DFT results

A (11-20)-oriented surface of hexagonal SrZn2 [#191] (t_film = 11.1 Å) was studied in r2SCAN+SOC (remark: doubtful: it includes the strain energy of another functional's geometry), where its surface energy equals 0.83 J/m².
Within PET-MAD-S 1.6 (machine-learned potential), a Ga-for-Ge substitution in tetragonal HfTa2Ge2 [#127] (1 of 12 replaced) is found to have a substitution energy of -0.04 eV.
The (110) surface of Bi2SeO6 [Ccce] (8.0 Å film) was studied in SevenNet-0 (machine-learned potential), where its surface energy equals 0.20 J/m².
Within r2SCAN+SOC, the (101) surface of HfTiSi [P4/nmm] (9.9 Å film) is found to have a surface energy of 2.71 J/m².
orthorhombic YScO3 [#62] was studied in r2SCAN+D3(BJ), where its volume equals 12.1 Å³ per atom.
Within PBEsol, a Cu-for-Zn substitution (site 1 of 3) in trigonal Cd2HgZn3S6 [#156] (1 of 12 replaced) (remark: doubtful: the moment doesn't fit the electron count, so bands are partly filled on this k-mesh) is found to have a net spin moment of the cell of 0.552 μB and a largest spin moment on one atom of 0.172 μB.
monoclinic IrRuPt8Ni2Si8 [#6] was studied in r2SCAN, where its mean distance from Ru to its 9 nearest neighbours equals 2.602 Å and its mean distance from Ir to its 9 nearest neighbours equals 2.611 Å.
Within HSE12s, a 2D sheet of ordered InSe0.75S0.25 is found to have an ionization potential of 6.60 eV.
Within PET-OMat-S (machine-learned potential), a neutral H-site vacancy in trigonal SrZnBiH [#156] (36-atom cell, μi = μi(pure element)) is found to have a formation energy of 0.65 eV.
Within MACE-MPA-0 (machine-learned potential), a neutral O vacancy (site 5 of 5) in Al2Ge2O7 [P21/m] (44-atom cell, from the pure elements) is found to have a formation energy of 3.77 eV.
Within PBEsol, orthorhombic Sr3EuMg4Bi8 [#38] is found to have a formation energy of -0.62 eV per atom.
Within r2SCAN+SOC, a N-for-C substitution in tetragonal LaPt2B2C [#139] (1 of 5 replaced) is found to have a density of states within about 0.4 eV of the Fermi level of 0.329 states/eV per atom.
Within HSE03, the (110) surface of Nb5Cr4Fe [P4/mmm] (8.6 Å film) is found to have a work function of 4.42 eV.
Within PBEsol, monoclinic Pt2Ag5 [#12] is found to have a volume of 16.0 Å³ per atom.
A 2D sheet of monoclinic VCl3 [#12] (2 ML) was studied in HSE06+D3(BJ), where its net magnetic moment equals 0.50 μB per atom.
Within vdW-DF-cx, Hg substituting for Ag in Ca2AgIn [Fm-3m] (1 in 8) is found to have a density of states within about 0.4 eV of the Fermi level of 0.616 states/eV per atom.